Calculated properties

ScSbS2 (P1), on the lattice of ScBiS2
functional: r2SCANh
computed Eg^dir: 1.895 eV

2H-GaS, +1.2% shear deformation between [1-100] and [0001]
functional: evGW0@r2SCAN
computed E_gap: 2.91 eV
experiment: unstrained GaS (P63/mmc): band gap = 2.5 eV

MoVW2C4 (R3m)
functional: BEEF-vdW
formation enthalpy: 0.04 eV per atom

PtRuW2 (I4/mmm)
functional: PBEsol+DMFT
largest local d moment surviving at long times in the paramagnet: 0.071 μ_B
largest unscreened (instantaneous) d-shell local moment: 1.503 μ_B
ratio of the quasiparticle effective mass to the band mass: 1.040

Hf2BiNaO6 (R3)
functional: r2SCAN+D3(BJ)-ATM
computed Eg^dir: 3.723 eV

AgYSe2 (C2/m), (010) biaxial strain, ε∥ = +1%, ε⊥ = 0
functional: LDA
strain energy: 1.742 meV per atom
mean in-plane stress (negative in compression): 1.079 GPa

2H-MoTe2, (0001)-plane biaxial strain: +2%
functional: LDA
computed E_gap: 0.56 eV
experiment: unstrained MoTe2 (P63/mmc): band gap = 1.0 eV (single crystal, resistivity versus temperature)

PdV4Si5 (P4/mmm)
functional: PBEsol
remark: without LO-TO splitting
highest phonon wavenumber at q = 0 (without LO–TO splitting): 359 cm^-1

Ru2AgCu3 (Amm2), at 1.5 GPa
functional: r2SCAN
lattice constant a: 4.442 Å
cell length b: 2.511 Å
unit cell dimension c: 14.29 Å
ρ: 10.43 g cm⁻³
average nearest-neighbor distance: 2.511 Å
d_min(Ru–first shell): 2.511 Å

ZnBeTe2 (P-4m2)
functional: r2SCAN+D4
computed Eg^dir: 2.466 eV

SnZnO2 (P63mc)
functional: evGW@r2SCAN
computed E_gap: 1.92 eV

InTlCl3 (R3), (0001) biaxial strain, ε∥ = +1.5%, ε⊥ = 0
functional: PBEsol
strain energy: 2.079 meV per atom
mean in-plane stress (negative in compression): 0.684 GPa

Cu2AgMg (I-4m2)
functional: PET-OMAD-S (machine-learned potential)
volume: 14.2 Å^3/atom

ScHg2AgSe3S (Cm)
functional: AM05
remark: doubtful: it includes the strain energy of another functional's geometry
formation enthalpy: -0.56 eV per atom

PtH2Br2 (Cmmm)
functional: HSE06+D3(BJ)
volume: 17.3 Å^3/atom

IrSr2H5 (I4mm)
functional: MACE-MPA-0 (machine-learned potential)
softest optical mode frequency at q = 0 (negative if unstable): 100.1 cm^-1

Li5NBr2 (Immm), +1.12% shear deformation between [010] and [100]
functional: PBEsol
computed E_gap: 2.16 eV

AlSc2K3Sb3H3 (R3)
functional: r2SCAN
remark: doubtful
CBM effective mass: 1.20 m_e

SrMgS4 (I222)
functional: MACE-MPA-0 (machine-learned potential)
formation enthalpy: -1.05 eV per atom

MoZrS3Te (P3m1)
functional: BEEF-vdW
net magnetic moment μ: 0.00 μB/atom

Ga3AlSb2As2 (P3m1), at 4 GPa
functional: r2SCANh
computed E_gap: 0.53 eV

Gd2Si2O7 (C2/m), (100)-plane biaxial strain: +0.75%
functional: HSE06
computed E_gap: 6.29 eV

CuIr2Nb (P4/mmm)
functional: LDA (VWN)
computed E_gap: 0.00 eV

Pb2HgICl3 (Cm)
functional: PBEsol
mean clamped-ion dielectric constant: 5.026
long-wavelength index of refraction (isotropic average): 2.242